Simulation summary

Within DFT (PBEsol), GeSSe (C2, #5) is found to have a lattice constant a of 10.88 Å, a b of 5.773 Å and a lattice parameter c of 5.576 Å.